First-principles data

Calculations on amorphous Ta30Al45N25 (melt-quenched, atoms at rest) with r2SCAN + Kubo-Greenwood on PBEsol geometries (remark: this method missed its lab check on glasses; a learned potential made the glass) yield a residual (temperature-independent) part of the resistivity of 259 micro-ohm cm.

With LDA + Kubo-Greenwood on PBEsol geometries, we obtain for a random distribution of silicon vacancies in Pt$_{2}$Si (diplatinum silicide) (I4/mmm) (6.1 per 100 lattice sites, or 18% of the Si sites, atoms at rest, averaged over directions) (remark: not checked against measurements; spin-orbit coupling, which is left out, would probably raise it; even the perfect host changes shape in PBEsol, so it may not keep this structure) an electrical resistivity in the T → 0 limit of 18.3 micro-ohm cm and a ρ$_{res}$/c (c = defect concentration) of 3.0 μΩ cm per % of sites.

Calculations on Al randomly substituted for Sc in Al$_{3}$Sc (scandium trialuminide) (Pm$\bar{3}$m) (12.0 per 100 lattice sites, or 48% of the Sc sites, atoms at rest, averaged over directions) with LDA + Kubo-Greenwood on PBEsol geometries (remark: not checked against measurements) yield an electrical resistivity in the T → 0 limit of 43.6 micro-ohm cm and a ρ$_{res}$/c (c = defect concentration) of 3.6 μΩ cm per % of sites.

Calculations on randomly placed interstitial H atoms in NiSi (Pnma) (6.2 per 100 lattice sites, atoms at rest, averaged over directions) with r2SCAN + Kubo-Greenwood on PBEsol geometries (remark: not checked against measurements; the extrapolation to zero broadening is over 20% unsure; may be somewhat high, as the method gives the perfect crystal a resistivity too) yield an electrical resistivity in the T → 0 limit of 4.4 micro-ohm cm and a ρ$_{res}$/c (c = defect concentration) of 0.70 μΩ cm per % of sites.

With r2SCAN + Kubo-Greenwood on PBEsol geometries, we obtain for a-WSi$_{2}$ (melt-quenched, atoms at rest) (remark: this method missed its lab check on glasses; the true value may be far higher, owing to localization; such Si-rich glasses come out far too low; not fully relaxed; a learned potential made the glass) a residual (temperature-independent) part of the resistivity of 315 micro-ohm cm.

With r2SCAN + Kubo-Greenwood on PBEsol geometries, we obtain for a random distribution of silicon vacancies in NbSi$_{2}$ (niobium disilicide) (P6$_{2}$22) (12.2 per 100 lattice sites, or 18% of the Si sites, atoms at rest, averaged over directions) (remark: not checked against measurements; many defects may have changed form on relaxing; not fully relaxed) an electrical resistivity in the T → 0 limit of 202 micro-ohm cm and a ρ$_{res}$/c (c = defect concentration) of 17 μΩ cm per % of sites.

With r2SCAN + Kubo-Greenwood on PBEsol geometries, we obtain for antisite mixing between the sublattices of NiAl (nickel monoaluminide) (Pm$\bar{3}$m) (long-range order parameter 0.91, where 1 is ordered and 0 random, atoms at rest, averaged over directions) (remark: not checked against measurements) an electrical resistivity in the T → 0 limit of 16.3 micro-ohm cm.

With LDA + Kubo-Greenwood on PBEsol geometries, we obtain for a random distribution of titanium vacancies in TiSi$_{2}$ (titanium disilicide) (Fddd) (6.2 per 100 lattice sites, or 19% of the Ti sites, atoms at rest, averaged over directions) (remark: not checked against measurements) an electrical resistivity in the T → 0 limit of 116 micro-ohm cm and a ρ$_{res}$/c (c = defect concentration) of 19 μΩ cm per % of sites.

With LDA + Kubo-Greenwood on PBEsol geometries, we obtain for a-Ta$_{60}$Si$_{15}$N$_{25}$ (melt-quenched, atoms at rest) (remark: the same calculation in r2SCAN missed its lab check on glasses; a learned potential made the glass) a residual (temperature-independent) part of the resistivity of 187 micro-ohm cm.

Calculations on boron atoms inserted at random interstitial positions in Ru (ruthenium) (P6$_{3}$/mmc) (6.2 per 100 lattice sites, atoms at rest, averaged over directions) with r2SCAN + Kubo-Greenwood on PBEsol geometries (remark: not checked against measurements) yield an electrical resistivity in the T → 0 limit of 17.9 micro-ohm cm and a ρ$_{res}$/c (c = defect concentration) of 2.9 μΩ cm per % of sites.

Calculations on hydrogen atoms inserted at random interstitial positions in Cu (copper) (Fm$\bar{3}$m) (2.9 per 100 lattice sites, atoms at rest, averaged over directions) with LDA + Kubo-Greenwood on PBEsol geometries (remark: not checked against measurements) yield an electrical resistivity in the T → 0 limit of 3.5 micro-ohm cm and a ρ$_{res}$/c (c = defect concentration) of 1.2 μΩ cm per % of sites.

Calculations on randomly placed Ni atoms on Si sites in Ni2Si (Pnma) (3.1 per 100 lattice sites, or 9% of the Si sites, atoms at rest, averaged over directions) with r2SCAN + Kubo-Greenwood on PBEsol geometries (remark: not checked against measurements) yield an electrical resistivity in the T → 0 limit of 61.4 micro-ohm cm and a ρ$_{res}$/c (c = defect concentration) of 20 μΩ cm per % of sites.

With PBEsol + Kubo-Greenwood, we obtain for randomly placed P atoms on Si sites in MoSi2 (I4/mmm) (3.2 per 100 lattice sites, or 5% of the Si sites, atoms at rest, averaged over directions) (remark: not checked against measurements; over 15% unsure, as the sampled cells differ; the extrapolation to zero broadening is over 20% unsure; the cells have too few levels near the Fermi level for a sure extrapolation; unreliable and perhaps mostly an artifact, as the method gives even the perfect crystal a sizable resistivity; the host has few or slow carriers, so it may be off severalfold) an electrical resistivity in the T → 0 limit of 12.2 micro-ohm cm and a ρ$_{res}$/c (c = defect concentration) of 3.8 μΩ cm per % of sites.

With PBEsol + Kubo-Greenwood, we obtain for randomly placed interstitial O atoms in CoSi2 (Fm-3m) (2.9 per 100 lattice sites, atoms at rest, averaged over directions) (remark: not checked against measurements) an electrical resistivity in the T → 0 limit of 28.2 micro-ohm cm and a ρ$_{res}$/c (c = defect concentration) of 9.7 μΩ cm per % of sites.

With r2SCAN + Kubo-Greenwood on PBEsol geometries, we obtain for a random distribution of rhodium vacancies in Rh$_{2}$Si (Pnma) (6.2 per 100 lattice sites, or 9% of the Rh sites, atoms at rest, averaged over directions) (remark: not checked against measurements; may be somewhat high, as the method gives the perfect crystal a resistivity too; the perfect host distorts too) an electrical resistivity in the T → 0 limit of 121 micro-ohm cm and a ρ$_{res}$/c (c = defect concentration) of 19 μΩ cm per % of sites.

With LDA + Kubo-Greenwood on PBEsol geometries, we obtain for a random distribution of titanium vacancies in TiN (titanium nitride) (Fm$\bar{3}$m) (2.9 per 100 lattice sites, or 6% of the Ti sites, atoms at rest, averaged over directions) (remark: not checked against measurements) an electrical resistivity in the T → 0 limit of 23.9 micro-ohm cm and a ρ$_{res}$/c (c = defect concentration) of 8.3 μΩ cm per % of sites.

With LDA + Kubo-Greenwood on PBEsol geometries, we obtain for randomly placed Mo vacancies in Mo3Al (Pm-3n) (6.2 per 100 lattice sites, or 8% of the Mo sites, atoms at rest, averaged over directions) (remark: not checked against measurements) an electrical resistivity in the T → 0 limit of 151 micro-ohm cm and a ρ$_{res}$/c (c = defect concentration) of 24 μΩ cm per % of sites.

With PBEsol + Kubo-Greenwood, we obtain for antisite mixing between the sublattices of Al$_{3}$Nb (niobium trialuminide) (I4/mmm) (D022 structure, long-range order parameter 0.00, where 1 is ordered and 0 random, atoms at rest, averaged over directions) (remark: not checked against measurements; a cell changed shape, which a film might not allow) an electrical resistivity in the T → 0 limit of 127 micro-ohm cm.

Calculations on a random distribution of rhodium vacancies in RhSi (rhodium silicide) (P2$_{1}$3) (6.2 per 100 lattice sites, or 12% of the Rh sites, atoms at rest, averaged over directions) with LDA + Kubo-Greenwood on PBEsol geometries (remark: not checked against measurements; the true value may be far higher, owing to localization; may be somewhat high, as the method gives the perfect crystal a resistivity too; the host has few or slow carriers, so it may be off severalfold) yield an electrical resistivity in the T → 0 limit of 338 micro-ohm cm and a ρ$_{res}$/c (c = defect concentration) of 54 μΩ cm per % of sites.

Calculations on a random distribution of silicon vacancies in TaSi$_{2}$ (tantalum disilicide) (P6$_{2}$22) (5.8 per 100 lattice sites, or 9% of the Si sites, atoms at rest, averaged over directions) with r2SCAN + Kubo-Greenwood on PBEsol geometries (remark: not checked against measurements) yield an electrical resistivity in the T → 0 limit of 168 micro-ohm cm and a ρ$_{res}$/c (c = defect concentration) of 29 μΩ cm per % of sites.

Calculations on randomly placed interstitial O atoms in RhAl (Pm-3m) (6.1 per 100 lattice sites, atoms at rest, averaged over directions) with PBEsol + Kubo-Greenwood (remark: not checked against measurements) yield an electrical resistivity in the T → 0 limit of 185 micro-ohm cm and a ρ$_{res}$/c (c = defect concentration) of 30 μΩ cm per % of sites.

Calculations on randomly placed interstitial O atoms in Ni2Al3 (P-3m1) (12.0 per 100 lattice sites, begun on the site that a DFT search chose, atoms at rest, averaged over directions) with PBEsol + Kubo-Greenwood (remark: not checked against measurements; the interstitials may not be on their most stable site; another site could change it twofold or more; many interstitials left their starting site; not fully relaxed) yield an electrical resistivity in the T → 0 limit of 138 micro-ohm cm and a ρ$_{res}$/c (c = defect concentration) of 12 μΩ cm per % of sites.

With r2SCAN + Kubo-Greenwood on PBEsol geometries, we obtain for oxygen atoms inserted at random interstitial positions in Al$_{3}$Zr (zirconium trialuminide) (I4/mmm) (D023 structure, 2.9 per 100 lattice sites, atoms at rest, averaged over directions) (remark: not checked against measurements) an electrical resistivity in the T → 0 limit of 84.0 micro-ohm cm and a ρ$_{res}$/c (c = defect concentration) of 29 μΩ cm per % of sites.

With PBEsol + Kubo-Greenwood, we obtain for antisite mixing between the sublattices of PtSi (platinum silicide) (Pnma) (long-range order parameter 0.90, where 1 is ordered and 0 random, atoms at rest, averaged over directions) (remark: not checked against measurements; the perfect host distorts too; part may come from the host's own distortion) an electrical resistivity in the T → 0 limit of 120 micro-ohm cm.